First-principles data

| Formula | System | Theory | Si Hirshfeld charge (reaction site, product) [e] |
|---|---|---|---|
| gas-phase reaction CH3CH2OH + cyclo[OSiH2OSiH2] → CH3CH2OSiH2OSiH2OH | second reactant: a molecular model of a siloxane ring of two Si; surface modeled: silica | ωB97X-D3(BJ) | 0.47 |
| gas-phase reaction HCl + Si(O)(OSiH3)2 → SiCl(OH)(OSiH3)2 | second reactant: a molecular model of a silanone, which is an Si=O; surface modeled: silica | ωB97X-D3(BJ) | 0.55 |
| the gas-phase reaction HCl + cyclo[CH2SiH2CH2SiH2] → CH3SiH2CH2SiH2Cl | second reactant: a molecular model of a carbosilane ring of two Si; surface modeled: a low-k organosilicate | ωB97X-D3(BJ) | 0.34 |
| gas-phase reaction HCl + cyclo[OSiH2OSiH2OSiH2] → HOSiH2OSiH2OSiH2Cl | second reactant: a molecular model of a siloxane ring of three Si; surface modeled: silica | ωB97X-D3(BJ) | 0.44 |